r2SCAN+rVV10 run on isolated slab with 8 metal-atom layers built from bulk P21/c Hf₀.₅Zr₀.₅O₂ in the (011) orientation, alternating planes of hafnium and zirconium, uptake of 1 H₂O per 38 Å² cell on each face (remark: not checked against measurements) finished: formation energy relative to monoclinic P21/c bulk and gas-phase H₂O at 0 K = 262.5 meV per cation